- AlAuSc in P-62c, no. 190, -0.8% biaxial strain in the (10-10) plane: PET-OMat-S (machine-learned potential) volume 18.5 Å³/atom